Simulation summary

Crystal	Symmetry	System	Method	Remark	Equilibrium activation energy of diffusion by Ti vacancies, from its most stable site (Ti-rich) [eV]	Equilibrium activation energy of diffusion by Ti vacancies, from its most stable site (Si-rich) [eV]
orthorhombic SiTi	Pnma	Pt solute, chemical-potential range limited by precipitation of the pure elements or by vacancies forming spontaneously, without other compounds as competing phases	RPBE on r²SCAN geometries	the same calculation in r2SCAN missed its lab check	8.58	4.19
Ti5Si3	P63/mcm	dissolved Ir, rich limits set by the pure elements or spontaneous vacancies, ignoring other compounds	RPBE on r²SCAN geometries	the same calculation in r2SCAN missed its lab check	6.41	3.94